Computed values

At the a mean-field microkinetic model on optB88-vdW//rev-vdW-DF2 (worse than guessing on published processes) level, thermal ALD of CoSi on Co/Si-terminated CoSi(100) using CoCl$_2$ and then SiH$_3$Cl (doses: 10 Pa for 2 s then 100 Pa for 10 s, with 5 s purges) (remark: this model missed its lab check; growth from the precursor alone may be false; some by-products' volatility is assumed; self-limited growth, off the film's composition) shows a net Co loading per cycle at T = 200 °C of 12 atoms/nm² and a net Si loading per cycle at T = 200 °C of 24 atoms/nm².
At the a mean-field microkinetic model on RPBE//rev-vdW-DF2 (worse than guessing on published processes) level, thermal ALD of CoSi2 on Si-terminated CoSi2(111) from Co(iPr-dad)2, then SiCl4, then H2 (doses: 10 Pa for 2 s then 100 Pa for 10 s then 100 Pa for 10 s, with 5 s purges, iPr-dad: 1,4-diisopropyl-1,4-diazabutadiene) (remark: this model missed its lab check; growth from the precursor alone may be false; the model has no sink for the precursor's carbon, so any that stays limits growth; no growth of CoSi2; that may be false, as this functional puts deposition too far uphill) shows a net Co loading per cycle at T = 400 °C of 0.00 atoms/nm² and a net Si loading per cycle at T = 400 °C of 0.00 atoms/nm².